DFT results

formula	symmetry	system	theory	remark	result
polar orthorhombic (Pca21) ZrO2 with Ni on 6.25% of the cation sites and compensating vacancies on 3.12% of the O sites	-	stress-free, one quasi-random Zr30Ni2O62 cell, uniform polarization reversal with the polar and spacer layers swapping roles	r²SCAN+rVV10	this method missed its lab check; real films switch at far lower fields	homogeneous-switching coercive field from the path's steepest slope, forward 5.9 MV/cm; theoretical intrinsic coercivity from the steepest slope of the polarization-reversal path, backward 3.8 MV/cm
bulk InAs (F-43m) in which 3.7% of the indium sites are occupied by beryllium (impurity density 6.6×10²⁰ cm⁻³)	-	without spin-orbit coupling, r2SCAN+rVV10 cell size and shape kept as before doping, periodically spaced neutral dopants	r²SCAN	not checked against measurements	valence band maximum minus Fermi energy for the pristine crystal with an equal number of holes in the rigid-band picture 0.203 eV; electronic density of states at E$_F$ from the undoped band structure, held rigid with the same number of valence band holes 5e+21 per eV per cm³
A15 AlMo$_3$	Pm$\bar{3}$n	-	RPBE//rev-vdW-DF2	-	enthalpy of formation at 298 K (harmonic approximation) -0.232 eV/atom
gaseous RuMe⁺	-	quintet, cation of: methylruthenium	ωB97M-V//ωB97X-D3(BJ)	a ground state's spin is unsure	ΔE(quintet → triplet) excluding zero-point energy -0.01 eV